DFT results

Formula; Symmetry; System; Functional; Result
WRe2; P6_3/mmc; no spin; DFT (r2SCAN); "density 19.74 g/cm³; cohesive energy 7.49 eV/atom; states at Fermi level 0.85 per eV per atom"
BaRuPF; P4/nmm; -; DFT (PBE); "density 6.04 g/cm³; energy above competing phases 23 meV/atom; cohesive energy 5.36 eV/atom; states at Fermi level 0.24 per eV per atom"